Computed values

At the an independent-particle absorption spectrum (r²SCAN, shifted to HSE06's gap) level, monoclinic Hg3GeF6 [C2/m, #12] shows an ion-clamped dielectric constant within the independent-particle approximation (IPA) of 3.97 and a theoretical offset of the absorption edge above Eg of 0.31 eV.
According to r²SCAN, orthorhombic Sc3FeC4 [Immm, #71] has a crystal density of 4.41 g/cm3 and a total DOS at the Fermi energy of 0.40 per eV per atom.